Calculated properties

1. Ag2AlTlS4 [I-4]: PBEsol (remark: doubtful) hole effective mass mh* harmonically averaged over directions 0.382 m₀
2. 1T-HfSe2 [P-3m1], +3% uniaxial strain along [0001]: vdW-DF2 hole effective mass mh* harmonically averaged over directions 0.283 m₀, energy relative to the unstrained structure 1.838 meV atom⁻¹, longitudinal stress in uniaxial tension (+) or compression (−) 0.675 GPa